r²SCAN predicts that an Au interstitial in BN (boron nitride) (F4̄3m) (remark: the guest may have taken a host atom's site; this charge state isn't settled; may be far off, from a poor partition) has a Bader charge of the Au atom (defect charge +3) of 0.83 e. r²SCAN gives Au on Hf's site in HfSiO4 (I41/amd) a Bader charge of the Au atom (defect charge +3) of 1.77 e, a Bader charge of the Au atom (defect charge +1) of 1.74 e, a Bader charge of the Au atom (defect charge 0) of 1.59 e, a Bader charge of the Au atom (defect charge -1) of 1.41 e, a Bader charge of the Au atom (defect charge -2) of 1.13 e and a Bader charge of the Au atom (defect charge -3) of 0.63 e.